Simulation summary

Within RPBE//rev-vdW-DF2, the reaction Co(CH2CCH2)(CO)2* → Co(CO)2* + CH2CCH2* on Co(0001) (remark: this method puts whole depositions too far uphill; the program warned about an electronic state) is found to have a surface reaction energy ΔE, each adsorbate in its own cell of -0.09 eV.
Within r2SCAN+rVV10//rev-vdW-DF2, the reaction SiH2F2* → SiHF2* + H* on W(110) (remark: not checked against measurements) is found to have a surface reaction energy ΔE, each adsorbate in its own cell of -0.21 eV.
Within optB88-vdW//rev-vdW-DF2, the reaction Al(CH3CH(CH2)CH3)(Me-amd)* → Al(CH3CH(CH2)CH3)* + Me-amd* on Al-terminated RuAl(100) (Me-amd: N,N'-dimethylacetamidinate) (remark: this method puts whole depositions too far uphill) is found to have a surface reaction energy ΔE, each adsorbate in its own cell of 0.63 eV.
Within RPBE//rev-vdW-DF2, the reaction AlH(N(CH3)3)* → AlH* + N(CH3)3* on Ru(0001) (remark: this method puts whole depositions too far uphill) is found to have a surface reaction energy ΔE, each adsorbate in its own cell of 1.04 eV.
Within RPBE//rev-vdW-DF2, RuCl(CO)2* dissociation to Ru(CO)2* + Cl* over the Ru/Si-terminated CsCl-type RuSi(110) slab (remark: this method puts whole depositions too far uphill) is found to have a surface reaction energy ΔE, each adsorbate in its own cell of 0.35 eV.
Within RPBE//rev-vdW-DF2, the reaction SiBrI* → SiBr* + I* on Si-terminated Mo3Si(110) (remark: not checked against measurements) is found to have a surface reaction energy ΔE, each adsorbate in its own cell of -0.20 eV.
Within RPBE//rev-vdW-DF2, SiCl3CH3* → CH3* + SiCl3* on Cu(111) (remark: not checked against measurements) is found to have a surface reaction energy ΔE, each adsorbate in its own cell of 1.01 eV.
Within r2SCAN+rVV10//rev-vdW-DF2, SiBrI2(ads) → SiBrI(ads) + I(ads) on hexagonal MoSi2(10-11) (Si termination) (remark: not checked against measurements; the surface itself rearranges) is found to have a surface reaction energy ΔE, each adsorbate in its own cell of -1.00 eV.
Within RPBE//rev-vdW-DF2, the reaction W(N(CH3)2)2* → W(CH3NCH2)(N(CH3)2)* + H* on Si-terminated tetragonal WSi2(112) (remark: this method puts whole depositions too far uphill) is found to have a surface reaction energy ΔE, each adsorbate in its own cell of -0.38 eV.
the reaction CH3OH* → CH3O* + H* on Mo(110) precovered with 10.7 F per nm² (1.12 nm² cell) was studied in r2SCAN+rVV10//rev-vdW-DF2 (remark: not checked against measurements; the layer rearranges into a lower form than its reference; the layer has a lower arrangement that the search missed), where its surface reaction energy ΔE, each adsorbate in its own cell equals -1.13 eV.
The reaction Hf(NMe2)4 → HfC8H24N4(H)* (in which the surface's O-H bond parts, with what it took from the surface in brackets; Hf(NMe2)4 = tetrakis(dimethylamido)hafnium) at a full inhibitor layer of (dimethylamino)trimethylsilane (bound by SiMe3(NMe2) + H* → SiC3H9* + C2H7N; 2.5 per nm²), less one molecule per cell, on amorphous HfO2 with 6.7 OH/nm² (1.19 nm² cell) was studied in r2SCAN+rVV10 (remark: not checked against measurements; one patch of a glass that a learned potential made), where its reaction energy to the adsorbed products, relative to the separated reactants equals -1.45 eV.
Within r2SCAN+rVV10//rev-vdW-DF2, cyclo[CCCHCHCCCHCH]* → CHCHCCCHCHCC* on the Al/Ir-terminated (110) surface of IrAl (remark: not checked against measurements) is found to have a surface reaction energy ΔE, each adsorbate in its own cell of 0.12 eV.
CH3CHC* → CH2CHC* + H* on the Mo/N-terminated β-Mo2N(001) surface was studied in r2SCAN+rVV10//rev-vdW-DF2 (remark: not checked against measurements; the program warned about an electronic state), where its surface reaction energy ΔE, each adsorbate in its own cell equals -0.08 eV.
The reaction [CHO2]* + MoCl5 → Cl* + [CHO2]MoCl4* at a full inhibitor layer of HCOOH (bound by HCOOH + OH* → CHO2* + H2O; 4.5 per nm²), less one molecule per cell, on amorphous Al2O3 with 7.2 OH per nm² (1.11 nm² cell) was studied in r2SCAN+rVV10 (remark: not checked against measurements; one patch of a glass that a learned potential made; other bonds change too; the slab has a lower form), where its reaction energy to the adsorbed products, relative to the separated reactants equals -0.35 eV.
The reaction H* + H* → H2(g) (recombinative desorption) at the two atoms of one dimer (Si-H and Si-H) on otherwise clean Si(001)-(2×1) with one subsurface C atom directly below the reaction site (2.36 nm² cell) was studied in r2SCAN+rVV10 (remark: not checked against measurements), where its reaction energy ΔEr to the isolated products equals 2.25 eV, its ΔE_rxn (adsorbed products, before desorption) equals 2.18 eV and its energy of desorption of the gaseous product equals 0.07 eV.
Within r2SCAN+rVV10//rev-vdW-DF2, the surface reaction AlH(CH3)2F_ads → AlH(CH3)F_ads + CH3_ads on Al3Ti(110), Al termination (remark: this method puts whole depositions too far uphill) is found to have a surface reaction energy ΔE, each adsorbate in its own cell of -0.08 eV.